formula; space group; case; method; remark; result
monoclinic hafnium oxide; -; Ca–Ta defect pair (Ca_{Hf}–Ta_{Hf}), charge 0, spin 1/2, about C1 symmetry, nucleus: Hf with 7 O at 2.04 to 2.26 Å, 3.98 Å from the atom with the most spin; HSE; "this charge is never the stable one; the isotropic part lacks core polarization"; "smallest-magnitude principal value of the ¹⁷⁷Hf hyperfine tensor 4.29 MHz; ¹⁷⁷Hf A-tensor eigenvalue of intermediate magnitude 4.37 MHz; largest-magnitude principal value of the ¹⁷⁷Hf hyperfine tensor 13.8 MHz"
gallium arsenide (GaAs); -; Si–vacancy defect pair (Si_{Ga}–V_{As}), charge +1, spin 1/2, about Cs symmetry, nucleus: Ga with 4 As at 2.44 to 2.49 Å, 4.04 Å from the atom with the most spin; PBEsol on HSE06 geometries; this charge is never the stable one; atomic spin population (Voronoi partitioning) 0.025 electrons
amorphous Ga-Zn oxide (Ga:Zn = 1:2); -; "Ga atom (neighbours O at 1.82, 1.83 and 1.85 Å; H at 1.71 Å; nearest metal Zn at 3.07 Å; 1.71 Å from the defect) at an O vacancy holding one H (charge +1; as H on metal; the missing O was bonded to 3 Ga; nearest metals Ga at 1.8 Å, Ga at 1.9 Å, Ga at 2.5 Å, Zn at 3.4 Å and Zn at 3.6 Å)"; LAK ΔSCF on r²SCAN geometries; "not checked against measurements; a learned potential made the glass; includes a lasting rearrangement of the glass; without the cell's charged background, about 0.2 eV higher per unit of positive charge"; Ga 2p BE shift vs. mean Ga BE of the defect-free film 0.57 eV
hydrogen transfer to the surface (SiH₂Cl₂* → SiHCl₂* + H*) on Si-terminated NbSi₂(10-12) with an initial Si adatom density of 13.7 nm⁻²; -; periodic surface cell of 1.53 square nanometres; r²SCAN+rVV10//rev-vdW-DF2; "the same calculation in rev-vdW-DF2 missed its lab check on clean surfaces' barriers; the surface itself rearranges; the layer has a lower arrangement that the search missed"; reverse E_a relative to isolated adsorbed products 1.75 eV
wurtzite GaN; P63mc; Mg on Ga's site next to a vacancy of Ga, net spin 3 μB at charge -1 and 2 μB at charge -2; r²SCAN; "the spin is unsure; the pair isn't bound at some charges; this method missed its lab check"; "(-2/-1) CTL above the VBM 1.24 eV; (-2/-1) CTL below the CBM 1.12 eV"
Si(100)-(2×1) passivated with one Br per dimer atom (two per dimer); -; "etch step (*Si)2SiBr2 + HBr(g) → (*Si)SiBr3 + *SiH (HBr breaking the Si-Si back bond; once the site has reacted with 1 Br2), in-plane supercell area: 1.18 nm2"; ωB97M-V//r²SCAN+rVV10; "r2SCAN+rVV10 missed its lab check on barriers; a higher saddle may lie on the way; a lower path may exist; includes the strain of a crowded layer; one ligand starts as a bridge to another atom; other bonds change too; the saddle covers only a later part of the step; the saddle covers only part of the step"; activation energy of the reverse reaction 2.25 eV
elementary step AlH(CH₃)₂* → Al(CH₃)₂* + H* on the Al/Cu-terminated η2-CuAl(001) surface, with cell axes ordered b < c < a; -; -; optB88-vdW//rev-vdW-DF2; this method puts whole depositions too far uphill; ΔE of reaction with adsorbates at infinite separation 0.20 eV
the reaction Ni(iPr-dad)2* → Ni(iPr-dad)* + iPr-dad* on Ni/Si-terminated NiSi(111) precovered with 2.6 H per nm²; -; 1.54 nm² cell, iPr-dad: 1,4-diisopropyl-1,4-diazabutadiene; harmonic transition-state theory on optB88-vdW//rev-vdW-DF2; "the same calculation in rev-vdW-DF2 missed its lab check on clean surfaces' barriers; the layer rearranges into a higher form than its reference, and a lower one may exist; any barrier to entering the layer is left out; DFT didn't follow the whole path; the saddle is mainly another motion than the bond's breaking; may be too fast, as any rise to the separated fragments isn't counted"; log10 of the reactive sticking coefficient at 300 °C, neglecting site blocking by the layer -2.7
splitting of surface-bound SiH₃CH₃ into adsorbed SiH₂CH₃ and one hydrogen adatom on the silicon-terminated (112) face of tetragonal MoSi₂ precovered with 16.9 fluorine atoms per square nanometer; -; periodic surface cell of 1.24 square nanometres; harmonic transition-state theory on rev-vdW-DF2; "this method missed its lab check on clean surfaces' barriers; the layer has a lower arrangement that the search missed; the surface itself rearranges; the layer rearranges into a higher form than its reference, and a lower one may exist; may include a further rebuilding of the surface; only an estimate, as no saddle converged"; log10 of the reactive sticking coefficient at 300 °C, neglecting site blocking by the layer -15.1
amorphous In-Ga-Zn oxide (In:Ga:Zn = 1:1:4); -; O atom (bonded to 1 Ga and 3 Zn at 1.83 to 2.32 Å), defect-free, quenched sample 5; LAK on r²SCAN geometries; "such values missed their lab check; a learned potential made the glass"; C_Q(¹⁷O) -2.61 MHz
IrCl(CO)₃* → Ir(CO)₃* + Cl* on Ir(111) precovered with 15.5 Zn/nm²; -; periodic surface cell of 1.03 square nanometres; harmonic transition-state theory on optB88-vdW//rev-vdW-DF2; "the same calculation in rev-vdW-DF2 missed its lab check on clean surfaces' barriers; DFT didn't follow the whole path; may be too fast, as any rise to the separated fragments isn't counted"; common logarithm of the reaction probability per molecule striking the surface from the gas at 300 °C 0.0
H₂* → 2 H* on EtCp-precovered Mo(110) (2.3 EtCp/nm²); -; periodic surface cell of 1.75 square nanometres; r²SCAN+rVV10//rev-vdW-DF2; "the same calculation in rev-vdW-DF2 missed its lab check on clean surfaces' barriers; the saddle has no imaginary mode on a rigid slab; the saddle is mainly another motion than the bond's breaking"; "reverse E_a relative to isolated adsorbed products 1.46 eV; transition-state energy referenced to the vapor-phase reactant -0.29 eV"
hexagonal 2H-MoS₂ (P63/mmc) with S sites 1% occupied by Se (3.7×10²⁰ dopants/cm³); -; non-SOC calculation, bulk layered phase, ordered array of charge-neutral dopants, undoped lattice constants from r2SCAN+rVV10; r²SCAN on r²SCAN+rVV10 geometries; not checked against measurements; number of delocalized host-band carriers per dopant atom 0.00
molybdenum-containing Σ = 7 (321)[-111] symmetrical tilt boundary in face-centred cubic Rh; -; taking the place of rhodium atoms, 1.23 solute atoms per square nanometre; PBEsol + Landauer transport; "the same calculation in r2SCAN missed its lab check on pure metals' clean boundaries; the solute hardly binds there; the solute's site lies off the boundary plane; may not be converged"; "impurity-induced excess boundary resistance (resistance × area) 0.047 fΩ m²; area-normalized resistance 0.554 fΩ m²; mean reflection coefficient for electrons 56.0 %; Landauer G/A 1.011 ×10¹⁵ S/m²"
AlN(10-10) with every surface Al capped by one NH₂ and every surface N by one H; -; "reaction N-AlMeCl* + NH2 → N-AlCl(NH2)* + Me (ligand's substitution by a radical; following N-H* + AlMe2Cl → N-AlMeCl* + CH4; the grafted Al is bonded to one N and one NH2 of the surface), computational cell spanning 0.93 nm^2"; r²SCAN+rVV10; not checked against measurements; "E_rxn (non-interacting reactants to non-interacting products) -1.21 eV; reaction energy ΔE from non-interacting reactants to adsorbed products, desorption not included -1.42 eV; energy change on desorption of the product molecule (adsorbed → gas) 0.21 eV"
In-Ga-O in the amorphous phase (In:Ga at. ratio 2:1); -; "O atom (bonded to 3 In and 1 Ga; 2.86 Å from the defect) at an O vacancy (charge 0; the missing O was bonded to 2 In and 2 Ga; nearest metals Ga at 1.6 Å, In at 2.1 Å, Ga at 2.2 Å, In at 2.4 Å and Ga at 3.4 Å)"; LAK on r²SCAN geometries; "such values missed their lab check; a learned potential made the glass; the structure isn't a minimum in HSE06"; C_Q(¹⁷O) -2.37 MHz
α-quartz SiO2; P3221; P on Si's site next to Sn on Si's site, charge 0, spin 1/2, about C1 symmetry, nucleus: O with 1 Si at 1.60 Å and 1 Sn at 2.02 Å, 2.02 Å from the atom with the most spin; HSE; -; "smallest-magnitude principal value of the ¹⁷O hyperfine tensor -59.1 MHz; ¹⁷O A-tensor eigenvalue of intermediate magnitude -59.4 MHz; largest-magnitude principal value of the ¹⁷O hyperfine tensor -154 MHz; core-polarization contribution to the ¹⁷O isotropic hyperfine coupling constant 25.4 MHz"
free-standing (100) slab of tetragonal (P42/nmc) ZrO₂ with 8 cation layers; -; each surface loses 2 O per 37 Å² cell and gains 2 F per O lost, hkl referred to a 3.6 × 3.6 × 5.2 Å cell; r²SCAN+rVV10; "not checked against measurements; it may have no barrier to the lower form; only metastable"; "surface energy per unit area (mean of both faces, relative to the crystal and free HF and H2O at 0 K) -0.3 J/m²; energy with respect to the bulk monoclinic (P21/c) phase and isolated HF and H₂O molecules at 0 K -30.0 meV per cation; ΔE above the lowest-energy configuration found for the same film 25 meV per cation; absolute value of the vacuum-level discontinuity across the film 0.00 eV"
monoclinic-phase HfO₂(010) capacitor with Mo(110) electrodes and 5.6 excess O atoms per nm²; -; "Hf atom (bonded to 6 O at 2.02 to 2.21 Å and 1 H at 2.15 Å; bonded to the added H; 3.2 Å into the monoclinic HfO2(010) from the electrode's outer plane) at H on O's site (1.8 Å into the monoclinic HfO2(010) from the electrode's outer plane) in a stack"; LAK ΔSCF on r²SCAN geometries; "atoms' shifts narrowly missed their lab check; one small model of the interface; a final state screened by an electron from the metal, up to 1 eV under the poorly screened one; the frozen core made Hf's shifts 21% too large in test molecules"; Hf 4f chemical shift relative to the same atom in the absence of the defect 0.10 eV
amorphous In-Ga-Zn oxide (In:Ga:Zn = 3:1:1); -; "In atom (neighbours O at 2.00, 2.03, 2.04 and 2.16 Å; nearest metal Ga at 3.07 Å; 2.23 Å from the defect) at an O vacancy (charge +2; the missing O was bonded to 4 In; nearest metals In at 2.2 Å, In at 2.5 Å, In at 2.6 Å, In at 2.7 Å and In at 3.1 Å)"; LAK ΔSCF on r²SCAN geometries; "not checked against measurements; a learned potential made the glass; without the cell's charged background, about 0.2 eV higher per unit of positive charge"; In 3d BE shift vs. mean In BE of the defect-free film 0.64 eV
Ta_4 cluster adsorbed on Pt(111); -; putative global minimum, unreacted with the surface; r²SCAN+rVV10; "this method missed its lab check; rests on an intact structure that is metastable against reacting with the surface; the program warned about an electronic state"; "E_b/n relative to isolated adatoms (positive = attractive) -0.51 eV; energy cost of splitting off one atom as an isolated adatom -0.42 eV; formation energy per atom with respect to bulk metal 0.50 eV; average energy per atom needed to remove all atoms of the cluster from the surface to vacuum as free atoms 7.80 eV; splitting energy into 2-atom + 2-atom adsorbed clusters -0.13 eV"
otherwise H-covered diamond(111); -; "reaction NH2* → NH* + H* (decomposition of an adsorbed fragment; the group's H moves to a surface C atom that is two bonds from its site) at two neighbouring top atoms (C-NH2 and bare C), 0.88 nm² cell"; transition-state theory on HSE06-D3(BJ)//r²SCAN+rVV10; r2SCAN+rVV10 missed its lab check on barriers; "log_10 of the elementary rate constant k in s⁻¹ for passage over the barrier at T = 700 °C 6.0; log_10 of the elementary rate constant k in s⁻¹ for passage over the barrier at T = 900 °C 7.2; log_10 of the elementary rate constant k in s⁻¹ for passage over the barrier at T = 1100 °C 8.1"
iridium monosilicide (IrSi); Pnma, orthorhombic; Ti atom occupying a Si lattice site (Ti_{Si}); optB86b-vdW on r²SCAN geometries; not checked against measurements; Ti impurity formation energy, referenced to bulk Ti and bulk Si 0.35 eV
hydroxylated α-Al₂O₃(0001) termination with 15.3 μ-OH/nm²; -; "surface O atom (bonded to 2 Al, and to Ta of the adsorbate; 0.1 Å above the adsorbate-free surface's top heavy atom; one of 2 alike) beside the adsorbed product of the step O-H* + O-TaCl4* → (O)2TaCl3* + HCl (earlier: TaCl5 binds at O-H and loses Cl as HCl), adsorbed at a surface density of 0.73 × 10¹⁴ per cm²"; PBEsol ΔSCF on r²SCAN+rVV10 geometries; "its lab check passed, but had no case like this; the product may have lower forms"; "BE(O 1s) relative to E_vac of the surface prior to adsorption (single-line experimental calibration) 534.61 eV; ΔBE(O 1s) vs. the substrate peak 0.26 eV"
aqueous-phase Si–O bond scission in the SiO₂ cluster model Si(OSiH₃)₃-OSiH₃ by HO₂⁻ without O–O cleavage in the anion; -; plus 3 explicit H2O, etchant conc. 1 M, proceeding associatively; ωB97M-V/C-PCM//B3LYP-D4; "this method missed its lab check; the change with temperature is unreliable"; log10 of the Eyring rate constant per bond (s⁻¹) at 80 °C and 1 M etchant 3.4
Ge(100)-(2×1) passivated with one F per dimer atom (two per dimer); -; "etch step (*Ge)GeF3 + Br(g) → *Ge• + GeBrF3(g) (Br• breaking the last Ge-Ge back bond; once the site has reacted with 2 F2), in-plane supercell area: 1.28 nm2"; RPBE//r²SCAN+rVV10; "r2SCAN+rVV10 missed its lab check on barriers; a barrierless path may exist; any barrier to the etchant's arrival is left out; other bonds change too; semilocal DFT tends to lower or remove radicals' barriers; the saddle covers only a later part of the step"; overall activation barrier including product desorption (maximum energy increase from any state to a subsequent one) 0.00 eV
ordered In₀.₂₅Al₀.₇₅P; P-43m, cubic; Nb atom occupying an In lattice site (Nb_{In}), atomically ordered alloy; r²SCAN with HSE06 band edges; -; "ZPL energy for electron capture by the +1 charge state 1.38 eV; reorganization energy for electron capture by the q = +1 defect 0.15 eV; mean phonon energy of the q → q − 1 electron-capture transition with q = +1 43 meV; lower bound on the Huang–Rhys factor S for electron capture in charge state +1 3.5; classical energy barrier to non-radiative electron capture by the defect in charge state +1 2.53 eV; emission FWHM at 300 K for electron capture in charge state +1 0.23 eV"
m-WO₃(001), clean surface; -; etch step CF4(g) → CF3 (on 1 O) + F (on 1 W) (CF4 breaking its C-F bond), in-plane supercell area: 1.08 nm2; transition-state theory on r²SCAN+rVV10; "not checked against measurements; a lower path may exist"; "log10(rate/s⁻¹) per free site, from the gas at 1 Torr and 25 °C -35.2; log10(rate/s⁻¹) per free site, from the gas at 1 Torr and 250 °C -19.3; log10(rate/s⁻¹) per free site, from the gas at 1 Torr and 600 °C -10.7; log10 k (k in s⁻¹) at 25 °C, starting from the adsorbed state -30.8; log10 k (k in s⁻¹) at 250 °C, starting from the adsorbed state -12.5; log10 k (k in s⁻¹) at 600 °C, starting from the adsorbed state -2.7"
rutile (titanium dioxide); -; W atom occupying a Ti lattice site (W_{Ti}), charge 0, spin 1, about Cs symmetry, nucleus: Ti with 6 O at 1.88 to 2.01 Å, 2.89 Å from the atom with the most spin; r²SCAN on HSE06 geometries; "hardly checked against measurements for such a metal; the orbital term is left out, and may be large; in a test radical the isotropic part was over 25% off the all-electron value"; A_dip(⁴⁷Ti) (A∥ = A_iso + 2A_dip) -0.75 MHz
gas-phase dissociation W(CO)5(NMe3) → W(CO)4(NMe3) + CO; -; -; B2GP-PLYP-D3(BJ)//ωB97X-D3(BJ); not checked against measurements; 0 K bond dissociation energy 1.80 eV
bixbyite scandium oxide; -; Ge–vacancy defect pair (Ge_{Sc}–V_{Sc}), most stable configuration on the diffusion path; GGA-PBEsol; "a rival form or path lies close; not checked against measurements"; "relaxation volume in charge state -2 with the Fermi level at the valence band maximum 1.7 Å3; relaxation volume at charge -2, Fermi level at the bottom of the conduction band -0.3 Å3"
clean Ru(0001) single-crystal surface; -; ordered monolayer of the alcohol C10H5F17O (R-OH → RO* + ½ H2, R = 1H,1H,2H,2H-perfluorodecyl), molecular coverage 2.27 nm⁻², 1 per periodic cell; rev-vdW-DF2; "this kind of calculation missed its lab check; such tilts were far too large"; angle between the chain axis and the surface normal 54 deg